{"formula": "amorphous InGaZnO4", "case": "O atom (bonded to 2 In and 1 Ga; to 1 In and 2 Ga without the defect; 3.38 Å from the defect) at interstitial H (charge -1; as a hydroxyl; nearest metals Ga at 2.3 Å, In at 2.4 Å, Ga at 2.4 Å, Ga at 2.6 Å and In at 3.0 Å)", "xc": "DFT (r2SCAN)", "remark": "such values missed their lab check; a learned potential made the glass; metals trap two of the electrons, and in HSE06 such forms are almost never as stable as charge +1; includes a lasting rearrangement of the glass; the sign means little, as η is near 1", "C_Q (e²qQ/h) of ¹⁷O [MHz]": 5.18, "asymmetry parameter η of the electric field gradient tensor": 0.91}
{"formula": "scandium adatom on a free-standing trigonal-prismatic (2H) WS2 monolayer", "xc": "hybrid DFT (HSE06)", "remark": "such sites, shapes and spins missed their lab check", "total spin magnetisation (q = -1) [μ_B]": 0.0, "d(Sc–S) to the nearest neighbour at q = -1 [Å]": 2.29, "vertical height of Sc above the outermost atomic layer of the monolayer, charge state -1 [Å]": 1.22, "Bader charge of the Sc atom in charge state -1 [e]": 1.48}
{"formula": "gas-phase silylation Cu(P(CH3)3)(acac) + SiH4 → Cu(P(CH3)3)(SiH3) + Hacac", "case": "Hacac: acetylacetone (enol), acac: acetylacetonate", "xc": "transition-state theory with Eckart tunneling on ωB97M-V//ωB97X-D3(BJ)", "remark": "not checked against measurements", "log₁₀ reaction probability per collision (100 °C, high-pressure limit)": -20.1, "log₁₀ reaction probability per collision (200 °C, high-pressure limit)": -16.8, "log₁₀ reaction probability per collision (300 °C, high-pressure limit)": -14.6, "log₁₀ reaction probability per collision (400 °C, high-pressure limit)": -13.1}
{"formula": "HfSi", "sg": "Pnma", "case": "silicon self-interstitial", "xc": "LAK + defect scattering theory", "remark": "not checked against measurements; only the initial slope, as a whole at.% may add far less; spin-orbit coupling would change it", "orientationally averaged specific residual resistivity (dilute limit) [μΩ cm per at.%]": 93.7}
{"formula": "the gas-phase reaction Hf(MeCp)2(CH3)2 + cyclo[CH2SiH2CH2SiH2] → Hf(CH2SiH2CH2SiH2CH3)(MeCp)2(CH3)", "case": "second reactant: a molecular model of a carbosilane ring of two Si; surface modeled: a low-k organosilicate", "xc": "ωB97M-V//ωB97X-D3(BJ)", "remark": "not checked against measurements", "ΔH of reaction at 298 K [kJ/mol]": -109.7, "ΔrG(100 °C, 1 bar) [kJ/mol]": -44.4, "ΔrG(200 °C, 1 bar) [kJ/mol]": -25.4, "ΔrG(300 °C, 1 bar) [kJ/mol]": -6.4, "ΔrG(400 °C, 1 bar) [kJ/mol]": 12.7}
{"formula": "gaseous [CuI]2", "case": "name: copper monoiodide dimer", "xc": "ωB97M-V without VV10//ωB97X-D3(BJ)", "electric dipole moment [D]": 0.02}
{"formula": "perovskite KTaO3", "case": "(001) film at -3% biaxial strain, space group I4cm", "xc": "DFT (LDA)", "remark": "not checked against measurements; functionals give different space groups", "ΔE_strain relative to the unstrained structure [meV per formula unit]": 180.1, "average in-plane stress σ_avg (> 0 for tension) [GPa]": -13.9}
{"formula": "quartz-type GeO2", "case": "germanium-site aluminum, most stable geometry for each charge state", "xc": "hybrid DFT (HSE06)", "remark": "not checked against measurements", "relaxation volume of the defect with charge 0 [Å3]": 4.2}
{"formula": "MoSi2", "sg": "I4/mmm", "case": "free-standing 0.47 nm diameter [110] nanowire, 6 atoms per repeat, as Mo2Si4", "xc": "RPBE on rescaled r²SCAN geometries", "remark": "partly reconstructed from the ideal cut; functionals differ widely on its moments; its moments gain little, and may vanish with more k-points", "N(EF) [states/(eV atom)]": 0.692}
{"formula": "fluorinated monoclinic HfO2(-111), with 18.3 F per nm²", "case": "ligand transfer F* + SiHCl(CH3)2 → Cl* + SiHF(CH3)2, which hands Cl to a top Hf atom (originally bonded to 5 F and 3 O), 1.31 nm² cell", "xc": "r²SCAN+rVV10", "remark": "the ligand ends on another atom; the starting site has a lower form; the surface is metastable, as it has a lower form", "Cl-Hf distance in the product between the atoms that were meant to bond [Å]": 4.29}
{"formula": "gas-phase reaction Ti(SiMe3)Cl3 → TiCl3 + SiMe3", "xc": "a collision-limit estimate on PBE0-D3(BJ)", "remark": "not checked against measurements", "upper-bound log10 k(p→∞) at 200 °C, with k in s⁻¹": -0.2, "upper-bound log10 k(p→∞) at 300 °C, with k in s⁻¹": 3.2, "upper-bound log10 k(p→∞) at 400 °C, with k in s⁻¹": 5.6}
{"formula": "gaseous TiF2(OH)", "case": "name: difluoro(hydroxo)titanium", "xc": "ωB97M-V//ωB97X-D3(BJ)", "Ti 3d character of the vertically ionized orbital [%]": 75, "Ti 4s character of the vertically ionized orbital [%]": 16, "hole-orbital weight outside the occupied free-atom shells (vertical ionization) [%]": 6, "hole-orbital RMS radius (vertical ionisation) [Å]": 1.1}